Calculated properties

Compound & Case & Method & Remark & Thermochemical threshold at 0 K [eV] \\
\hline
gas-phase ion-pair formation e⁻ + Zn(OH)(acac) → Zn(OH)⁺ + acac⁻ + e⁻ & acac: acetylacetonato & B2GP-PLYP-D3(BJ)//ωB97X-D3(BJ) & not checked against measurements & 10.05 \\
gas-phase dissociative ionization e⁻ + GeMe2Et → GeMeEt + CH3⁺ + 2 e⁻ & - & PBE0-D3(BJ)//ωB97X-D3(BJ) & not checked against measurements & 12.12 \\